r2SCAN+rVV10 predicts that NiTe4 (No. 119) has a computed band gap of 0.00 eV.
r2SCAN+rVV10 predicts that InGa3TeSe3 (R3m) has a mass per unit volume of 5.25 g/cm³, an energy relative to competing phases of 24 meV per atom and a cohesive energy E_c of 3.39 eV per atom.
r2SCAN, averaged at 300 K predicts that Mo2NbReTe8 (No. 25) has a direction-averaged hole mass of 2.02 m_0.
r2SCAN+rVV10 predicts that SrPt2Si2 (P4/nmm) has a mean atomic volume of 18.1 Å³/atom.
DFT-r2SCAN gives VRhSi (Pnma) a mean atomic volume of 13.8 Å³/atom.
r2SCAN+rVV10 gives Br8Ga2Mg (No. 119) a highest Γ-point phonon frequency without LO–TO splitting of 352 cm⁻¹, a frequency ω of the phonon with the highest Raman intensity of 192 cm⁻¹, a scattering efficiency S of the strongest band at Raman shifts above 50 cm⁻¹ of 373.6 10⁻⁹ per cm and steradian, a total Raman dS/dΩ (non-LO modes with ω > 50 cm⁻¹) of 945.5 10⁻⁹ per cm and steradian and an area of the strongest Raman peak normalized to the total area above 50 cm⁻¹ (LO phonons omitted) of 40 %.
r2SCAN+rVV10 predicts that F2O6WZr2 (No. 35) has a net magnetic moment μ of 0.00 μ_B/atom.
r2SCAN+rVV10 gives La3Sn (No. 221) an energy relative to competing phases of -19 meV per atom.
DFT-r2SCAN gives AlGaO8W2 (No. 8) an ε_∞ of 5.60, a lowest zone-centre optical mode frequency of 132 cm⁻¹, a wavenumber of the highest vibrational mode at the Brillouin zone center with TO–LO splitting of 883 cm⁻¹, an ω_min of the polar optical modes of 132 cm⁻¹ and a Δn(0) of 3.09.
r2SCAN+U gives Li2MoNi2O5 (No. 2) a mean atomic volume of 9.3 Å³/atom.
DFT-PBEsol gives Ga3In6Ir2La (No. 191) a net magnetic moment μ of 0.00 μ_B/atom.
DFT-r2SCAN gives AlBr7CsSb (No. 8) a net magnetic moment μ of 0.00 μ_B/atom.
crystal optics for second-harmonic generation (r2SCAN+rVV10's bands, shifted to HSE06's gap) predicts that Ga2N8Si3Zn3 (No. 81) (wavelength: 1064) has a birefringence at 1064 nm of 0.019.
As measured, FeS (iron-rich pyrrhotite) has a formation enthalpy of -23.9 kcal/mol (298 K). DFT-r2SCAN gives tetragonal ferrous sulfide (spin polarization neglected) a formation energy per atom of -0.31 eV per atom.
DFT-r2SCAN predicts that YSBr (Pmmn) has an ε_∞ of 4.32.
DD-r2SCANH with spin-orbit coupling predicts that BiLiO2 (No. 15) has a computed band gap of 4.12 eV.